First-principles data

r²SCAN+rVV10 gives cubic NbCaO3 a density ρ of 4.74 g/cm3, an energy of cohesion of 6.53 eV atom⁻¹ and a density of states at the Fermi level of 0.235 per eV per atom.

r²SCAN+rVV10 predicts that Cs2(OH)Cl (P21/m) has a magnetic moment per atom of 0.0 μ_B/atom.

r²SCAN predicts that ZnIn2SnO6 (R3) has a degree of elongation of the equilibrium particle shape of 1.

r²SCAN gives V4NaO8 (No. 8) a maximum local magnetic moment of 1.19 Bohr magnetons, a saturation magnetisation μ_0M_s of 0.41 T and an energetic preference for ferromagnetism over the lowest-lying alternative ordering of 6 meV per magnetic atom.

HSE predicts that Mo4Sr7O19 (No. 12) has a theoretical Eg^dir of 3.47 eV and a theoretical band gap including spin-orbit coupling of 3.43 eV.

r²SCAN predicts that PtV23Sc4Ge24 (No. 5) has a density ρ of 6.93 g/cm3, an E_compound − E_competing phases of 26 meV atom⁻¹, an energy of cohesion of 4.73 eV atom⁻¹ and a density of states at the Fermi level of 0.35 per eV per atom.

r²SCAN+rVV10 predicts that BiZn2Y5 (No. 140) has a density ρ of 6.15 g/cm3, an E_compound − E_competing phases of -11 meV atom⁻¹, an energy of cohesion of 3.97 eV atom⁻¹ and a density of states at the Fermi level of 0.65 per eV per atom.

r²SCAN gives Y2O4 (No. 12) a CB to CB+1 separation ΔE at the CBM k-point of 1.54 eV, a minimum VB1–VB2 splitting over states near the VBM of 0.06 eV, a hole effective mass in the lightest direction of 1.46 m_e, a hole effective mass in the heaviest direction of 7.20 m_e, a magnitude of the exchange splitting of the valence band edge of 0.00 eV and a VB1–VB2 splitting at the VBM of 0.85 eV.

r²SCAN+rVV10 predicts that IrMgB (No. 180) has an elastic shear modulus of 81 GPa and a tensile modulus of 213 GPa.

r²SCAN+rVV10 gives RbSbF5 (No. 1) a magnetic moment per atom of 0.0 μ_B/atom.

r²SCAN+rVV10 predicts that Er4ZnIn3 (P4/mmm) has a ΔEf of -0.6 eV atom⁻¹.

r²SCAN predicts that a D022-Ga3Ti(112) slab (No. 139) has a r2SCAN molecular adsorption energy of CO2 of -0.47 eV.

RPA, on RPBE's structures gives a MoTiB(010) slab (No. 63) a CO adsorption energy (RPA) of -2.99 eV.

GGA-PBEsol gives Rb3PdNb4P8O32 (No. 1) a ΔEf of -2.4 eV atom⁻¹.

HSE predicts that ordered Mg0.8Hg0.2S (No. 160) has a theoretical electronic band gap of 2.3 eV.

r²SCAN, against HSE06's band edges gives a Te interstitial in dolomite-type SrSnB2O6 (No. 148) an EC − ED of 3.17 eV, an EA − EV of 3.66 eV and a deepest defect energy level (above the VBM or below the CBM, whichever is closer) of 2.60 eV.